DFT results

HfTiMnAu (space group P4mm)
functional: HSE03
lowest optical-branch frequency at the BZ center (negative for an imaginary mode): 90.25 cm-1

Al4P3As (space group I-42m)
functional: DFT (LDA)
V/N: 21 Å^3/atom